Calculated properties

1. NaCl-type NaBr: HSE06 computed direct band gap 5.274 eV; vs measured: band gap 7.5 eV (rock-salt, approximate)
2. pyrite-type PtP2 [Pa-3]: LDA computed direct band gap 1.566 eV